DFT results

Task: estimate the LDA result for cubic cuprous sulfide [Pn$\bar{3}$m] (ε$_{biax}$ = +3% in the (001) plane).
Answer: energy relative to the unstrained cell 0.539 meV/atom and mean in-plane stress, positive in tension 0.262 GPa